{"formula": "Mg3Zn4S2Se5", "sg": "R3m", "xc": "PET-OMAD-S (machine-learned potential)", "bulk modulus [GPa]": 57}
{"formula": "Zr2Pb4Sb2O13", "sg": "Imm2", "case": "under an applied pressure of 3 GPa", "xc": "GLLB-SC", "average electron effective mass [m_e]": 0.39}
{"formula": "Se2S", "sg": "C2", "xc": "PBE+D3(BJ)", "remark": "without LO-TO splitting", "maximum zone-center phonon frequency (no LO-TO splitting) [1/cm]": 305}
{"formula": "Ge3As4", "sg": "P-43m", "xc": "DFT (LDA)", "isotropic aggregate V_P [km/s]": 4.306, "polycrystalline shear wave velocity [km/s]": 2.445, "elastic Debye temperature θ_D [K]": 288.1}
{"formula": "NiPtCo2Fe4", "sg": "Amm2", "xc": "DFT-PBEsol", "maximum first-shell bond length around cobalt [angstrom]": 2.870}
{"formula": "NbSnCaLiO6", "sg": "F-43m", "xc": "DFT-PBEsol", "enthalpy of formation [eV per atom]": -2.4}
{"formula": "Al3In", "sg": "P6_3/mmc", "xc": "DFT-PBEsol", "remark": "doubtful", "electronic DOS in a window of about ±0.2 eV centered on the Fermi energy [states/eV per atom]": 0.383}
{"formula": "Ni5Pd3", "sg": "Pm", "case": "biaxial ε_∥ = +2.4%, (001) plane", "xc": "DFT-PBEsol", "maximum first-shell bond length around palladium [angstrom]": 2.751, "strain component in the direction normal to (001) [%]": -2.300}